Simulation summary

According to r2SCAN, YCoGa3 [Pnma] has an enthalpy of formation of -0.51 eV per atom.

According to r2SCAN, Ba2Au3Ga4Si [P-4m2] has an enthalpy of formation of -0.55 eV per atom.

According to r2SCAN, Hf5Mn4Pt [P4/mmm] has an enthalpy of formation of -0.25 eV per atom.

At the r2SCAN level, SrMg2PtGe [I4mm] shows an enthalpy of formation of -0.70 eV per atom.

According to r2SCAN, Mg2Pt3Al [Cmmm] has an enthalpy of formation of -1.00 eV per atom.

At the r2SCAN level, LaPd2SiP [I4mm] shows an enthalpy of formation of -1.06 eV per atom.

According to r2SCAN, Cs3Hg2F7 [I4/mmm] has an enthalpy of formation of -2.32 eV per atom.

According to r²SCAN+rVV10, ZrSn2F8 [C2/m] has an enthalpy of formation of -3.12 eV per atom.

According to r2SCAN, Cu2Au2Zn7 [C2/m] has an enthalpy of formation of -0.15 eV per atom.

At the r²SCAN+rVV10 level, C16H40Br6Mg4O5 [I-4] shows an enthalpy of formation of -0.54 eV per atom.

According to r2SCAN, TaWMo [P3m1] has an enthalpy of formation of -0.10 eV per atom.

At the r2SCAN level, IrZnSn [P4/nmm] shows an enthalpy of formation of -0.23 eV per atom.

According to r²SCAN+U, BiNiPtO6 [P42nm] has an enthalpy of formation of -0.90 eV per atom.

According to r2SCAN, La2Pd3CuAl4 [P-4m2] has an enthalpy of formation of -0.77 eV per atom.

At the r²SCAN+rVV10 level, Ba2IrGa2 [R-3m] shows an enthalpy of formation of -0.46 eV per atom.

At the r²SCAN+rVV10 level, Rb3H2I [P-3m1] shows an enthalpy of formation of -0.72 eV per atom.

At the r2SCAN level, Sc3AuZn [Cmcm] shows an enthalpy of formation of -0.51 eV per atom.

According to r²SCAN+rVV10, RbIn4I5 [I4/m] has an enthalpy of formation of -0.70 eV per atom.

According to r2SCAN, La2Pd6Sb3 [P-62m] has an enthalpy of formation of -0.81 eV per atom.

According to r2SCAN, NaNpOsO6 [P-31c] has an enthalpy of formation of -2.09 eV per atom.

According to r2SCAN, Ag2GaS3 [Imm2] has an enthalpy of formation of -0.38 eV per atom.

According to r2SCAN, Sr2CoPdN [P4/mmm] has an enthalpy of formation of -0.56 eV per atom.

At the r²SCAN+rVV10 level, CsBiCdTe3 [Cmcm] shows an enthalpy of formation of -0.69 eV per atom.

At the r2SCAN level, Sc5PdAl4 [P4/mmm] shows an enthalpy of formation of -0.56 eV per atom.

At the r²SCAN+rVV10 level, Li2SrCaBi2 [P-3m1] shows an enthalpy of formation of -0.98 eV per atom.

At the r2SCAN level, YRhSi [Pnma] shows an enthalpy of formation of -1.11 eV per atom.

According to r2SCAN, Sr3Zn4Sn4 [Immm] has an enthalpy of formation of -0.47 eV per atom.

At the r²SCAN+rVV10 level, Rb2NiTiS4 [P-1] shows an enthalpy of formation of -1.31 eV per atom.

According to r²SCAN+rVV10, ordered SnSe1.5S0.5 [Pm] has an enthalpy of formation of -0.46 eV per atom.

At the r2SCAN level, PrRh6Ge4 [P-6m2] shows an enthalpy of formation of -0.77 eV per atom.

At the r²SCAN+U level, Na3V(BO3)(PO4) [P21/m] shows an enthalpy of formation of -2.50 eV per atom.

At the r2SCAN level, La2AgAl5 [Cmcm] shows an enthalpy of formation of -0.42 eV per atom.